Simulation summary

crystal; space group; system; functional; remark; result
La2Rh2Pd4B; P4/mmm; neutral Pd vacancy (13-fold site), 36-atom cell, from the pure elements; PET-MAD-S 1.6 (machine-learned potential); -; defect formation enthalpy ΔH_f 1.44 eV
Au3Sn2Sb; -; (110) film, about 13 Å thick (on the ordered crystal's own axes), with Ge for the outermost Sn; MS-B86bl; doubtful; N(E) within ~0.2 eV of E_F 0.402 states/eV per atom
O1 Ru1 Zr3; -; (110)-oriented film, film thickness ~9 Å, plane indexed on the ordered lattice, Ti replacing the outermost Zr atoms; hybrid DFT (HSE06); -; computed E_g 0.00 eV
two-layer pseudowollastonite (calcium metasilicate); C2/c, #15; Mg(Ca) center (site 2 of 2), sublattice concentration 1/6; DFT (r2SCAN); doubtful: the result may have an error that comes from the set-up or the analysis; mean dopant-site bond length (CN = 8) 2.472 Å
Ba2Pt3PdZn4; P-4m2; neutral H interstitial, 30-atom cell; HSEsol; -; N(E) within ~0.4 eV of E_F 0.279 states/eV per atom
Cd2 Mg1 O4 Zn1; C2/m, #12; Cu(Cd) center, sublattice concentration 1/8; hybrid DFT (HSE06); -; substitutional energy 1.11 eV
Nb1 Sb1 Si1; P4/nmm, #129; (100) slab, t_film = 5.4 Å; r2SCAN+SOC; -; specific surface energy 1.76 J m-2
La3P2; R-3m; (11-20) surface, 4.1 Å film; hybrid DFT (HSE06); doubtful: it includes the strain energy of another functional's geometry; specific surface energy 0.91 J m-2